Simulation summary

We ran r²SCAN on a single titanium impurity atom in L12 Ni₃Pt (remark: it replaces Ni) and found that its solution energy at the solubility limit is 0.57 eV, its ΔV on adding the solute is 3.9 Å³ per solute atom and its magnetic moment of the solute atom is -0.3 μB.